First-principles data

| formula | space group | theory | result |
|---|---|---|---|
| Sc2SiTe | R-3m | HSE | κ-weighted median phonon MFP (HSE06, BTE, 300 K) 30.9 nm; proportion of heat-carrying phonon scattering due to 4-phonon interactions at 300 K (Peierls-Boltzmann equation, HSE06 hybrid functional) 6.9 % |
| BaSi6N8 | Imm2 | HSE | κ-weighted median phonon MFP (HSE06, BTE, 300 K) 33.4 nm; κL,avg (300 K, isotopically pure, BTE, HSE06) 21.40 W/(m K); proportion of heat-carrying phonon scattering due to 4-phonon interactions at 300 K (Peierls-Boltzmann equation, HSE06 hybrid functional) 7.1 % |
| La2SnSe | I41/amd | HSE | κ-weighted median phonon MFP (HSE06, BTE, 300 K) 42.6 nm; proportion of heat-carrying phonon scattering due to 4-phonon interactions at 300 K (Peierls-Boltzmann equation, HSE06 hybrid functional) 15.2 % |
| murdochite-type MnNi6O8 | Fm-3m, No. 225 | HSE | κ-weighted median phonon MFP (HSE06, BTE, 300 K) 93.5 nm; four-phonon contribution to the total scattering rate of heat-carrying phonons at 300 K (HSE06) 5 % |
| Ga2CoS4 | I-4, No. 82 | HSE | κ-weighted median phonon MFP (HSE06, BTE, 300 K) 156.1 nm; proportion of heat-carrying phonon scattering due to 4-phonon interactions at 300 K (Peierls-Boltzmann equation, HSE06 hybrid functional) 6.9 % |
| LaCrSbO6 | Cc | HSE | κ-weighted median phonon MFP (HSE06, BTE, 300 K) 23.7 nm; proportion of heat-carrying phonon scattering due to 4-phonon interactions at 300 K (Peierls-Boltzmann equation, HSE06 hybrid functional) 4.6 % |
| KGdCuO3 | C2/m | HSE | κ-weighted median phonon MFP (HSE06, BTE, 300 K) 28.7 nm; proportion of heat-carrying phonon scattering due to 4-phonon interactions at 300 K (Peierls-Boltzmann equation, HSE06 hybrid functional) 6.2 % |
| β-Al2TiO5 | Cmcm | HSE | κ-weighted median phonon MFP (HSE06, BTE, 300 K) 103.7 nm; proportion of heat-carrying phonon scattering due to 4-phonon interactions at 300 K (Peierls-Boltzmann equation, HSE06 hybrid functional) 9.8 % |
| InSc2N | P63/mmc, No. 194 | HSE | κ-weighted median phonon MFP (HSE06, BTE, 300 K) 28.1 nm; proportion of heat-carrying phonon scattering due to 4-phonon interactions at 300 K (Peierls-Boltzmann equation, HSE06 hybrid functional) 9.6 % |
| Fe4K2O7 | P-31m, No. 162 | HSE | κ-weighted median phonon MFP (HSE06, BTE, 300 K) 25.0 nm; proportion of heat-carrying phonon scattering due to 4-phonon interactions at 300 K (Peierls-Boltzmann equation, HSE06 hybrid functional) 10.9 % |
| O'3-NiNaO2 | C2/m, No. 12 | HSE | κ-weighted median phonon MFP (HSE06, BTE, 300 K) 18.1 nm; proportion of heat-carrying phonon scattering due to 4-phonon interactions at 300 K (Peierls-Boltzmann equation, HSE06 hybrid functional) 9.6 % |
| CoNiLiF6 | P42nm, No. 102 | HSE | κ-weighted median phonon MFP (HSE06, BTE, 300 K) 16.6 nm; proportion of heat-carrying phonon scattering due to 4-phonon interactions at 300 K (Peierls-Boltzmann equation, HSE06 hybrid functional) 7.9 % |
| NiTeO4 | P21/c, No. 14 | HSE | κ-weighted median phonon MFP (HSE06, BTE, 300 K) 58.7 nm; proportion of heat-carrying phonon scattering due to 4-phonon interactions at 300 K (Peierls-Boltzmann equation, HSE06 hybrid functional) 4.2 % |
| Y2CTe | P63/mmc | HSE | κ-weighted median phonon MFP (HSE06, BTE, 300 K) 16.0 nm; proportion of heat-carrying phonon scattering due to 4-phonon interactions at 300 K (Peierls-Boltzmann equation, HSE06 hybrid functional) 6.7 % |
| monoclinic double perovskite MnNiLu2O6 | - | HSE | κ-weighted median phonon MFP (HSE06, BTE, 300 K) 55.6 nm; proportion of heat-carrying phonon scattering due to 4-phonon interactions at 300 K (Peierls-Boltzmann equation, HSE06 hybrid functional) 10.6 % |
| SnIn5Sb3Te | P1, No. 1 | HSE | κ-weighted median phonon MFP (HSE06, BTE, 300 K) 151.9 nm; proportion of heat-carrying phonon scattering due to 4-phonon interactions at 300 K (Peierls-Boltzmann equation, HSE06 hybrid functional) 14.9 % |
| TlCa2IrO6 | C2/m | HSE | κ-weighted median phonon MFP (HSE06, BTE, 300 K) 10.7 nm; proportion of heat-carrying phonon scattering due to 4-phonon interactions at 300 K (Peierls-Boltzmann equation, HSE06 hybrid functional) 12.6 % |
| MnAsO4 | P21/c, No. 14 | HSE | κ-weighted median phonon MFP (HSE06, BTE, 300 K) 10.4 nm; proportion of heat-carrying phonon scattering due to 4-phonon interactions at 300 K (Peierls-Boltzmann equation, HSE06 hybrid functional) 17.7 % |
| Gd2SrSe4 | I-42d, No. 122 | HSE | κ-weighted median phonon MFP (HSE06, BTE, 300 K) 6.8 nm; proportion of heat-carrying phonon scattering due to 4-phonon interactions at 300 K (Peierls-Boltzmann equation, HSE06 hybrid functional) 8.8 % |
| CoTa2O6 | P42/mnm | HSE | κ-weighted median phonon MFP (HSE06, BTE, 300 K) 21.0 nm; proportion of heat-carrying phonon scattering due to 4-phonon interactions at 300 K (Peierls-Boltzmann equation, HSE06 hybrid functional) 11.4 % |
| CuCaF4 | I4/mcm, No. 140 | HSE | κ-weighted median phonon MFP (HSE06, BTE, 300 K) 22.1 nm; proportion of heat-carrying phonon scattering due to 4-phonon interactions at 300 K (Peierls-Boltzmann equation, HSE06 hybrid functional) 10.0 % |
| VTaO4 | I41md, No. 109 | HSE | κ-weighted median phonon MFP (HSE06, BTE, 300 K) 74.0 nm; proportion of heat-carrying phonon scattering due to 4-phonon interactions at 300 K (Peierls-Boltzmann equation, HSE06 hybrid functional) 5.3 %; HSE06 isotope effect P = κ_pure/κ_nat − 1 on the lattice thermal conductivity at 300 K 0.04 % |
| Ca5VO6 | C2/m | HSE | κ-weighted median phonon MFP (HSE06, BTE, 300 K) 63.1 nm; proportion of heat-carrying phonon scattering due to 4-phonon interactions at 300 K (Peierls-Boltzmann equation, HSE06 hybrid functional) 7.2 %; HSE06 isotope effect P = κ_pure/κ_nat − 1 on the lattice thermal conductivity at 300 K 1.31 % |
| Mg2InCr3S8 | R-3m | HSE | κ-weighted median phonon MFP (HSE06, BTE, 300 K) 137.9 nm; proportion of heat-carrying phonon scattering due to 4-phonon interactions at 300 K (Peierls-Boltzmann equation, HSE06 hybrid functional) 4.7 % |